Calculations on oxygen on a lattice site (OSi) in diamond cubic elemental silicon (Fd$\bar{3}$m) (neutral, O relaxed off the site, like an interstitial beside a vacancy) with PBEsol (partly with r2SCAN force constants) + T-matrix (remark: not checked against measurements; from a small supercell, whose images affect the defect strongly) yield a ν$_{res}$, lowest resonant scattering frequency of phonons, sharp or broad, from phase shifts of 1.8 THz. With HSE06 (partly with r2SCAN force constants) + T-matrix, we obtain for Li on Mg's site in MgO (Fm-3m) (charge -1) (remark: not checked against measurements; the defect's scattering is probably a little low; a charged defect's resonance can depend on the cell's size) a ν$_{res}$, lowest resonant scattering frequency of phonons, sharp or broad, from phase shifts of 14 THz. Calculations on an arsenic atom occupying an oxygen lattice site (AsO) in sapphire (aluminum(III) oxide) (charge +5, As relaxed off the site, like an interstitial beside a vacancy) with r2SCAN + T-matrix (remark: not checked against measurements; the defect's scattering is probably a little low; a charged defect's resonance can depend on the cell's size) yield a ν$_{res}$, lowest resonant scattering frequency of phonons, sharp or broad, from phase shifts of 1.8 THz. With HSE06 (partly with r2SCAN force constants) + T-matrix, we obtain for an arsenic atom occupying a nitrogen lattice site (AsN) in 2H-aluminium nitride (neutral) (remark: not checked against measurements) a ν$_{res}$, lowest resonant scattering frequency of phonons, sharp or broad, from phase shifts of 4.0 THz.